Task: estimate the DD-PBE0 on HSE06 geometries result for P on Si's site next to P on Si's site in β-Si3N4 (space group P63/m) (charge +1, spin 1/2, about C1 symmetry, nucleus: N with 1 P at 1.69 Å and 2 Si at 1.72 to 1.76 Å, 1.69 Å from the atom with the most spin) (remark: this charge is never the stable one).
Answer: isotropic ¹⁴N hyperfine coupling a 48.3 MHz, axial ¹⁴N hyperfine coupling b (A∥ = a + 2b) 4.38 MHz, quadrupole coupling eQVzz/h of ¹⁴N -2.75 MHz and net spin on the atom (in its Voronoi cell) 0.100 electrons

Q: What does HSE06 give for the N–H complex (N$_\text{O}$–H$_\text{i}$) in corundum (Al$_2$O$_3$) (charge -1, spin 1/2, about C1 symmetry, nucleus: N with 4 Al at 1.82 to 1.89 Å, part of the defect, 3.55 Å from the atom with the most spin) (remark: this charge is never the stable one)?
A: The isotropic ¹⁴N hyperfine coupling a is -0.12 MHz, the axial ¹⁴N hyperfine coupling b (A∥ = a + 2b) is 0.09 MHz, the quadrupole coupling eQVzz/h of ¹⁴N is -0.60 MHz, the field-gradient asymmetry η is 0.49 and the net spin on the atom (in its Voronoi cell) is -0.001 electrons.